DFT results

Crystal  Symmetry  System  Theory  Remark  Result
the gas-phase dissociative electron attachment e⁻ + HfOI → HfI⁻ + O  -  -  PBE0-D3(BJ)//ωB97X-D3(BJ)  not checked against measurements  thermochemical threshold energy at 0 K 6.75 eV
HfSiO4  I41/amd  (V(O)–V(O)) defect complex, charge -3, spin 1/2, about C1 symmetry, nucleus: O with 1 Si at 1.63 Å and 2 Hf at 2.11 to 2.19 Å, 2.19 Å from the atom with the most spin  r²SCAN on HSE06 geometries  in a test radical the isotropic part was over 25% off the all-electron value  isotropic ¹⁷O hyperfine coupling a -9.49 MHz; axial ¹⁷O hyperfine coupling b (A∥ = a + 2b) -1.97 MHz